r2SCAN+SOC gives the (10-10) facet of Ti3TaIn2 (space group P-3m1) (12.1 Å film) a work function of 4.01 eV. r2SCAN+SOC predicts that the (110) facet of ordered PdIn0.5Al0.5 (space group P4/mmm) (4.3 Å film) (remark: doubtful) has a work function of 4.62 eV. GGA-PBEsol gives the (110) surface of Rb3O4F (space group I4/mmm) (11.4 Å film) a work function of 3.67 eV. LDA predicts that the (11-20) facet of ordered InP0.8As0.2 (space group R-3m) (5.8 Å film) has a work function of 4.86 eV.